First-principles data

Calculations on Al2InN3 (P-3m1) with PET-OMat-S+D3(BJ) (machine-learned potential) yield an atomic volume of 9.7 Å^3/atom.